Compound	System	Method	Remark	Result
reaction Ir(EtCp)(cod)* → Ir(cyclo[CH2CH2CHCHCH2CHCHCH])(EtCp)* + H* on Ir(100)	cod: 1,5-cyclooctadiene	r2SCAN+rVV10//rev-vdW-DF2	this method puts whole depositions too far uphill; an adsorbate's ring lies on the surface, and has nearly left its metal	reaction energy at infinite separation of the adsorbed species -3.52 eV
amorphous multicomponent oxide with In, Ga and Zn cations in a mole ratio of 2:3:1	O atom (neighbours Ga at 1.91 Å (which has 5 O), In at 2.05 Å (5 O), In at 2.05 Å (5 O)), defect-free, melt-quenched sample 4, broadened by 1 eV, energy scale aligned to the experimental peak of ZnO	LAK with a full core hole on r2SCAN geometries	not checked against measurements; a learned potential made the glass	absolute height of the 1st of 3 peaks in the oxygen K-edge absorption spectrum 0.83 Mb; O K-edge XAS peak cross-section (peak 2 of 3) 1.09 Mb; σ_peak (O K-edge XAS, peak 3 of 3) 0.36 Mb
first transition state in the aqueous cleavage of the Si-N bond of SiF2-NH in the ring SiF2NH(SiH2NH) (a cluster model of silicon nitride) by OH⁻	3 further explicit waters, etchant at 1 mol/L, associative path; at this point: Si-O forms and H transfer	B3LYP-D4/C-PCM	-	silicon–nitrogen separation along the bond to the leaving group 1.704 Å; imaginary frequency magnitude 51 1/cm; interatomic distance r(Si-O) for the developing bond 3.086 Å; ∠(forming bond, bond to LG) 169 °
sulfur substituting for copper at the coincidence interface between Al-terminated θ-CuAl2(001) and Ta-terminated WC-type TaN(0001)	area per solute 1.08 nm², supercell with 3:15 surface cells, rotation angle 15°, in-plane strains in TaN of 0.1% and -3.7%	RPBE	the same calculation in r2SCAN missed its lab check; an idealized interface, with no sites tried inside the TaN; the fracture surfaces are metastable; may depend strongly on the coverage; the conductor would break within itself first	Rice-Wang change in work of separation per solute atom, solute on the CuAl2 fracture surface (negative if embrittling) -1.82 eV
hydroxylated m-HfO2(-111) termination (per nm²: 2.3 terminal OH, 2.3 μ-OH, 2.3 H2O)	C atom (in C8H25N4Sn; bonded to 3 H and N; C-N 1.47 Å; one of 2 alike) of reacted Sn(NMe2)4 (turned into C8H25N4Sn (with H from the slab, on Hf and O)), adsorbate coverage of 0.76 per nm²	r2SCAN+rVV10	other products may be lower	min. C-H bond distance 1.09 Å; longest C–H bond 1.10 Å; height z (z = 0 at the top heavy atom of the adsorbate-free surface) 1.5 Å
free-standing MoSi2N4 monolayer with an N adatom	-	HSE06 hybrid DFT	-	maximum stable charge state 1 e; lowest thermodynamically stable charge state -1 e
bare bixbyite In2O3(111)	surface In atom (bonded to 5 O, and to Cl of the adsorbate; 0.9 Å below the adsorbate-free surface's top heavy atom; one of 2 alike) beside reacted BCl3 (split into BCl2 (on O) and Cl (on In)), coverage 0.56 per nm²	PBEsol ΔSCF on r2SCAN+rVV10 geometries	its lab check passed, but had no case like this; other products may be lower	binding energy offset of the indium 3d5/2 photoemission peak from the substrate's own peak 0.28 eV
quartz-type GeO2	Si-on-Ge substitution, charge 0, C2 symmetry, local vibrational mode: the highest of 10	r2SCAN meta-GGA	its lab check passed, but had no case like this; may lie within the host's longitudinal optical band	harmonic wavenumber 1028 1/cm; wavenumber ν̃ in the harmonic approximation (Si-30 replacing Si-28 on the defect's Si site) 1020 1/cm
β-Si3N4(0001) with 6.0 NH2 and 6.0 NH per nm²	reaction N-Zr(NH2)2(NMe2)* + NH3 → N-Zr(NH2)3* + HNMe2 (co-reactant's ligand exchange; following N-H* + Zr(NMe2)4 → N-Zr(NMe2)3* + HNMe2 and then N-Zr(NMe2)3* + NH3 → N-Zr(NH2)(NMe2)2* + HNMe2 and then N-Zr(NH2)(NMe2)2* + NH3 → N-Zr(NH2)2(NMe2)* + HNMe2; the grafted Zr is bonded to one N, one NH and one NH2 of the surface), 1.50 nm² cell	HSE06-D3(BJ)//r2SCAN+rVV10	r2SCAN+rVV10 missed its lab check on barriers	activation energy E_a measured from the adsorbed state 0.97 eV; E_TS relative to the separated reactants 0.22 eV; reverse activation barrier E_a,r with respect to the adsorbed products 0.41 eV; overall E_a (max. rise from any state to a later state, incl. desorption) 0.98 eV
amorphous SiOCN with 11% H (modelled as Si40O40N18C10H14)	reaction Si-O + H2S → Si-SH + H-O of one molecule with one Si-O bond, at the bond with the lowest transition state found	r2SCAN+rVV10	barely checked against measurements; the glass is a bond-switching model; probably about 0.2 eV too low, to judge by coupled cluster on molecules	energy barrier relative to the most stable pre-reaction complex at the bond 1.53 eV
a-Hf0.5Zr0.5O2/a-SiO2 interface with a nearby oxygen vacancy	1.9 Å into the amorphous Hf0.5Zr0.5O2 from interface 1, total charge +1, reaction: H in the O vacancy → the vacancy + H on a nearby anion	r2SCAN + harmonic transition-state theory	one path at one site in one model; only H's modes are counted; no tunnelling; not checked against measurements	forward H/D kinetic isotope effect at 125 °C 1.8; forward H/D kinetic isotope effect at 400 °C 1.6
gaseous Cu(nacnac)(N2)	name: (N,N'-dimethyl-2,4-pentanediiminato)(dinitrogen)copper	ωB97M-V//ωB97X-D3(BJ)	-	change in cation energy upon geometry optimization from the neutral structure -0.10 eV